r2SCAN ΔSCF on r2SCAN+rVV10 geometries predicts that a Hf atom (in Cl3Hf; bonded to 3 Cl, and to Si of the surface) of the adsorbed product of the step Si-H* + HfCl4 → Si-HfCl3* + HCl on H-terminated Si(111) (one H per top-layer Si atom) (at a coverage of 0.87/nm²) (remark: not checked against measurements; the product may have lower forms; less sure for a transition metal in a compound) has an initial-state component of the Hf 4f7/2 binding energy shift with respect to Hf coordinated by 4 Cl atoms in gaseous HfCl4 of -0.29 eV.